Calculated properties

Q: What does transition-state theory on ωB97M-V//r2SCAN+rVV10 give for the reaction [C2H3O2]* + Ru(dmbd)(CO)3 → [C2H3O2]Ru(dmbd)(CO)2* + CO (Ru(dmbd)(CO)3 = tricarbonyl(2,3-dimethylbutadiene)ruthenium) at a full inhibitor layer of acetic acid (bound by AcOH + OH* → C2H3O2* + H2O; 3.4 per nm²), less one molecule per cell, on a-SiO₂ (4.1 OH/nm²) (at a gas pressure of 10 Pa, in a 1.45 nm² simulation cell) (remark: not checked against measurements; an unconfirmed saddle; one patch of a glass that a learned potential made; the slab has a lower form; with estimated vibrations)?
A: The Arrhenius activation energy for reaction from the adsorbed state (250 °C) is 1.73 eV, the log k (base 10, k in s⁻¹) for the surface reaction from the adsorbed state at 250 °C is -2.7, the log10 of the backward rate constant (s⁻¹) at 250 °C is 6.5 and the log10 of the reactive sticking coefficient at 250 °C is -14.7.